Simulation summary

Crystal	Symmetry	System	Method	Remark	Result
In6P2As3Sb	P1	Se on the P site (SeP) (site 1 of 2), 1 in 4	r²SCAN	-	lattice parameter a 4.379 angstrom; lattice parameter b 7.550 angstrom; c-axis lattice parameter 11.49 angstrom; average distance from the dopant site to its 4 nearest neighbors 2.780 angstrom; change in average atomic volume 2.344 %
Al2In2As3Sb	P3m1	-	r²SCAN	-	lattice parameter a 4.244 angstrom; c-axis lattice parameter 13.97 angstrom
MoSrF6	Fm-3m	-	r²SCAN	-	lattice parameter a 8.735 angstrom
Mg3La4Ge	P4/mmm	-	r²SCAN	-	lattice parameter a 3.996 angstrom; c-axis lattice parameter 15.12 angstrom
ZnCN2	R-3m	-	HSE06	-	lattice parameter a 3.269 angstrom; c-axis lattice parameter 14.02 angstrom; calculated density 4.049 g/cm^3; average nearest-neighbor distance 1.465 angstrom; minimum atomic pair distance r_min 1.223 angstrom
ZnCs2Po2	C2/c	-	r²SCAN	-	lattice parameter a 10.91 angstrom; lattice parameter b 15.64 angstrom; c-axis lattice parameter 7.393 angstrom
HgAg2Se2	P-1	Au on the Ag site (AuAg), 1 in 14	r²SCAN	-	lattice parameter a 4.432 angstrom; lattice parameter b 4.402 angstrom; c-axis lattice parameter 6.719 angstrom; average distance from the dopant site to its 2 nearest neighbors 2.459 angstrom; change in average atomic volume -0.033 %
Ga3N2P	P3m1	-	r²SCAN	-	lattice parameter a 3.395 angstrom; c-axis lattice parameter 8.454 angstrom
Al4W	Cm	Ga on the Al site (GaAl) (site 4 of 7), 1 in 24	r²SCAN	-	lattice parameter a 5.242 angstrom; lattice parameter b 17.70 angstrom; c-axis lattice parameter 5.205 angstrom; average distance from the dopant site to its 10 nearest neighbors 2.779 angstrom; change in average atomic volume 0.133 %
Ta2O5	Pmmn	Rh on the Ta site (RhTa), 12.5% Rh	r²SCAN	-	lattice parameter a 3.854 angstrom; lattice parameter b 12.87 angstrom; c-axis lattice parameter 3.870 angstrom; average distance from the dopant site to its 6 nearest neighbors 1.949 angstrom; change in average atomic volume -0.736 %
Ni8Mn3Sc	P3m1	Zn on the Ni site (ZnNi) (site 1 of 4), 1 in 24	r²SCAN	-	lattice parameter a 4.739 angstrom; c-axis lattice parameter 7.676 angstrom; average distance from the dopant site to its 6 nearest neighbors 2.378 angstrom; change in average atomic volume 0.605 %
La2Rh3CuAl4	P-4m2	Mn substituting for Rh (4-fold site), 1 in 12	r²SCAN	-	lattice parameter a 4.265 angstrom; c-axis lattice parameter 10.44 angstrom; average distance from the dopant site to its 4 nearest neighbors 2.584 angstrom; change in average atomic volume 0.656 %
monoclinic Ga2O3	-	Cu on the Ga site (CuGa) (4-fold site), 1 in 12	HSE06	-	lattice parameter a 12.24 angstrom; lattice parameter b 3.032 angstrom; c-axis lattice parameter 5.859 angstrom; average distance from the dopant site to its 4 nearest neighbors 1.861 angstrom; change in average atomic volume 0.060 %
CoHgC4N4S4	I-4	B on the C site (BC), 12.5% B	r²SCAN	-	lattice parameter a 11.07 angstrom; c-axis lattice parameter 4.645 angstrom; average distance from the dopant site to its nearest neighbor 1.296 angstrom; change in average atomic volume 0.815 %
Ni4CoFe	Pmm2	-	r²SCAN	-	lattice parameter a 2.468 angstrom; lattice parameter b 3.535 angstrom; c-axis lattice parameter 7.406 angstrom; calculated density 8.982 g/cm^3; average nearest-neighbor distance 2.451 angstrom; minimum atomic pair distance r_min 2.440 angstrom
Mo3W2Ta2P7	P3m1	Hf on the W site (HfW) (site 1 of 2), 1 in 8	PBEsol	-	lattice parameter a 3.234 angstrom; c-axis lattice parameter 22.60 angstrom; average distance from the dopant site to its 6 nearest neighbors 2.518 angstrom; change in average atomic volume 0.648 %
MgMoF6	P-31c	-	r²SCAN	-	lattice parameter a 4.973 angstrom; c-axis lattice parameter 9.468 angstrom
Pd3RhAs8	R-3	Pt on the Pd site (PtPd), 1 in 6	r²SCAN	-	lattice parameter a 8.475 angstrom; c-axis lattice parameter 10.44 angstrom; average distance from the dopant site to its 6 nearest neighbors 2.516 angstrom; change in average atomic volume -0.083 %
La4B2N5	C2/m	-	PBEsol	-	lattice parameter a 12.53 angstrom; lattice parameter b 3.640 angstrom; c-axis lattice parameter 9.090 angstrom; calculated density 6.722 g/cm^3; average nearest-neighbor distance 1.939 angstrom; lattice parameter β (conventional cell) 129.5 deg
zircon-type VScO4	I41/amd	Pb on the Sc site (Pb_{Sc}), 25% Pb	r²SCAN	-	lattice parameter a 6.880 angstrom; c-axis lattice parameter 6.205 angstrom; average distance from the dopant site to its 8 nearest neighbors 2.363 angstrom; change in average atomic volume 4.450 %
AlBiB2O6	C2	F on the O site (FO) (site 2 of 3), 1 in 24	PBEsol	-	lattice parameter a 7.168 angstrom; lattice parameter b 6.020 angstrom; c-axis lattice parameter 7.034 angstrom; average distance from the dopant site to its nearest neighbor 1.480 angstrom; change in average atomic volume 2.499 %
AlCuAgTi	P4mm	-	r²SCAN	-	lattice parameter a 2.851 angstrom; c-axis lattice parameter 7.400 angstrom; calculated density 6.798 g/cm^3; average nearest-neighbor distance 2.645 angstrom; minimum atomic pair distance r_min 2.538 angstrom
I	C2	Cl substituting for I (site 3 of 4), 1 in 24	rVV10	doubtful	lattice parameter a 7.690 angstrom; c-axis lattice parameter 14.69 angstrom; average distance from the dopant site to its 2 nearest neighbors 2.768 angstrom; change in average atomic volume -1.588 %
Ta5Si3N	P63/mcm	V substituting for Ta (17-fold site), 10% V	r²SCAN	-	lattice parameter a 7.403 angstrom; c-axis lattice parameter 5.366 angstrom; average distance from the dopant site to its 2 nearest neighbors 2.134 angstrom; change in average atomic volume -1.137 %